DFT results

La2O2Te in No. 139, evaluated at temperature T = 300 K
functional: r2SCAN meta-GGA
median velocity of phonons carrying heat along the best-conducting direction: 1.7 km/s
median relaxation time τ of the heat carriers in the direction of maximum thermal conductivity: 11 ps

CaGaSn in No. 194, hole carriers
functional: HSE06+SOC
Seebeck coefficient (1e+18 cm⁻³ doping, 300 K): -12 uV/K
Seebeck coefficient (1e+19 cm⁻³ doping, 300 K): -12 uV/K
Seebeck coefficient (1e+20 cm⁻³ doping, 300 K): -7 uV/K
Seebeck coefficient (1e+21 cm⁻³ doping, 300 K): 9 uV/K